Calculated properties

Calculations on Mg4ZrN4 (space group #2) with hybrid DFT (HSE06) yield a computed Eg^dir of 2.54 eV. With DFT (r2SCAN), we obtain for the (113) surface of Y2Sc2Zr2BeB11 (space group Pm) a specific surface energy of 2.23 J/m^2.